Calculated properties

1. orthorhombic PdK$_{2}$F$_{3}$Cl (space group #38), Cl$_\text{Pd}^{0}$, simulation box of 28 atoms: r2SCAN net spin moment of the cell 1 μB, largest spin moment on one atom 0.176 μB
2. orthorhombic Cd$_{5}$S$_{3}$SeTe(010) (space group #44), thickness t = 6.4 Å: HSE06 calculated smallest direct gap 1.878 eV
3. ThAu2In, (110) film, about 12 Å thick, with Hg for the outermost Au: HSEsol (remark: doubtful) density of states within about 0.2 eV of the Fermi level 0.387 states/eV per atom
4. tetragonal Co$_{2}$PrSi$_{2}$ (space group #139): r2SCAN net magnetic moment 0.46 μB/atom
5. cubic SiC$_{2}$N$_{4}$ (space group #224), Au$_\text{Si}$, substituted fraction x = 1/8: r²SCAN+D3(BJ)-ATM substitution energy 10.73 eV
6. orthorhombic InCa$_{5}$Si$_{2}$ (space group #69), N$_\text{i}^{0}$, simulation box of 32 atoms: PBEsol density of states within about 0.4 eV of the Fermi level 0.579 states/eV per atom
7. triclinic MoTa$_{3}$ (space group #2), Va$_\text{Mo}^{0}$, simulation box of 32 atoms: PBEsol density of states within about 0.4 eV of the Fermi level 1.072 states/eV per atom
8. monoclinic MnMg$_{2}$IBr$_{5}$ (space group #8): HSE06 largest spin moment on one atom 4.556 μB
9. monoclinic Si$_{5}$CGe$_{4}$ (space group #8): PBEsol lattice constant a 19.65 Å, lattice constant b 3.728 Å, lattice constant c 5.305 Å, density 3.928 g/cm³, mean distance to the nearest neighbour 2.221 Å, β of the conventional cell 105.5 °
10. trigonal Pt$_{8}$Y$_{3}$Ca (space group #156), Y$_\text{Pt}^{0}$ (site 4 of 4), simulation box of 36 atoms: MS-B86bl density of states within about 0.4 eV of the Fermi level 0.587 states/eV per atom
11. CuTa2O6 (space group P-1): r²SCAN+D3(BJ)-ATM (remark: not the ground state) volume 12.3 Å³/atom
12. tetragonal Cu$_{3}$Ag$_{2}$ (space group #129), Cd$_\text{Ag}$ (13-fold site), substituted fraction x = 1/16: PBEsol density of states within about 0.4 eV of the Fermi level 0.293 states/eV per atom
13. Pt3S2O2 (space group P4232): SevenNet-l3i5 (machine-learned potential) volume 16.1 Å³/atom
14. cubic GaRhRuZr (space group #216): PBEsol density of states within about 0.2 eV of the Fermi level 0.100 states/eV per atom, shear modulus (Hill average) 95.03 GPa, Young's modulus (Hill average) 247.8 GPa, elastic constant C11 333.5 GPa, elastic constant C12 148.9 GPa, elastic constant C44 96.90 GPa
15. α-AlTi$_{3}$C$_{2}$, S$_\text{C}$, substituted fraction x = 1/16: LDA density of states within about 0.4 eV of the Fermi level 0.356 states/eV per atom
16. rhombohedral V$_{2}$Pb$_{2}$SrO$_{8}$ (space group #166): PET-MAD-S 1.6+D3(BJ) (machine-learned potential) volume 14.2 Å³/atom
17. trigonal W$_{3}$Ta$_{3}$S$_{6}$SbTe$_{5}$ (space group #157), two dopants in close proximity: rVV10 density of states within about 0.4 eV of the Fermi level 0.485 states/eV per atom
18. NbFeGe (space group Pnma), (010) surface, 3.8 Å film: HSE12s density of states within about 0.2 eV of the Fermi level 0.567 states/eV per atom
19. orthorhombic In$_{4}$Au$_{3}$Sb$_{2}$(010) (space group #71), thickness t = 9.4 Å: optB88-vdW calculated band gap 0.00 eV
20. triclinic Ga$_{6}$InAsSb$_{6}$ (space group #1), Va$_\text{Ga}^{0}$ (site 3 of 6), relative to the pure elements, supercell of 42 atoms: PBEsol (remark: doubtful: it includes the strain energy of another functional's geometry) formation energy 1.82 eV
21. TaMoS2Te2 (space group P3m1), Cl substituting for S (site 2 of 4), 1 in 12: rVV10 (remark: doubtful) net spin moment of the cell 0.179 μB
22. hexagonal Ir$_{3}$Hf$_{5}$ (space group #193), Zr$_\text{Hf}$ (8-fold site), substituted fraction x = 1/20: r²SCAN+SOC density of states within about 0.4 eV of the Fermi level 0.815 states/eV per atom
23. cubic AlNiCuTi (space group #216): PBEsol volume 12.8 Å³/atom
24. tetragonal IrCa$_{4}$ (space group #141): PBEsol volume 32.3 Å³/atom